{"formula": "the reaction MoCl4(g) + 2 HCHO(g) → Mo(s) + 2 CO(g) + 4 HCl(g)", "xc": "rev-vdW-DF2", "remark": "this method missed its lab check, putting depositions too far uphill", "E_elec(products) − E_elec(reactants) [eV]": 1.30, "Gibbs free energy change at 200 °C for gaseous reactants and products each at 1 bar [eV]": -0.81, "Gibbs free energy change at 300 °C for gaseous reactants and products each at 1 bar [eV]": -1.18, "Gibbs free energy change at 400 °C for gaseous reactants and products each at 1 bar [eV]": -1.55}